First-principles data

According to LAK on r2SCAN geometries, InGaZnO₄ (space group R3m) with 6.25% Y substitution on the Zn sublattice (7.7×10²⁰ cm⁻³) (Ga/Zn layer-ordered crystal, periodic neutral dopants, pristine r2SCAN cell, no SOC) (remark: not checked against measurements) has a number of free electrons per dopant atom of 1.